## interstitial H in a non-crystalline In-Ga-Zn mixed oxide (In:Ga:Zn = 1:1:2 by moles of metal), mean over samples
r2SCAN results
remark: a learned potential made the glass; not checked against measurements; the RPA puts such levels lower in energy
conduction band minimum minus the (+1/-1) transition level from the lowest formation energy over sites in each charge state (only the hydride included for -1): -0.97 eV

## Si (Fd-3m, cubic), silicon vacancy at the 90° Shockley partial dislocation core, Burgers vector 1/6⟨112⟩, line along ⟨110⟩, glide plane (111), core structure: glide set, with the double-period reconstruction, one defect per 15.4 Å of line
HSE06 on r2SCAN geometries results
remark: the same calculation in r2SCAN missed its lab check
binding energy to the dislocation (positive = attractive) at a Fermi level 0.09 eV above the VBM: 2.10 eV
binding energy to the dislocation (positive = attractive) at a Fermi level 0.97 eV above the VBM: 1.93 eV